First-principles data

crystal  case  theory  smallest cobalt–nitrogen internuclear separation (central atom to ligand) [angstrom]  center-to-ligand d_max(Co–N) [angstrom]  min ∠N-Co-N [degrees]  largest N–Co–N bond angle [degrees]
gaseous Co(tBu-dad)2⁺  triplet, cation of: bis(1,4-di-tert-butyl-1,4-diazabutadiene)cobalt  ωB97X-D3(BJ)  1.960  2.093  81  125